Calculated properties

Crystal & Space group & Functional & Electrons per atom (filled shells, Cs 5p) & Band centre from the valence band top (filled shells, Cs 5p) [eV] & Electrons per atom (filled shells, Er 5d) & Electrons per atom (filled shells, U 6d) & Electrons per atom (filled shells, U 5f) & Band centre from the valence band top (filled shells, U 5f) [eV] \\
\hline
Cs2 Er2 S6 U1 & C2/m, no. 12 & r²SCAN+rVV10 & 6.0 & -8.96 & 1.8 & 2.3 & 2.8 & -0.70 \\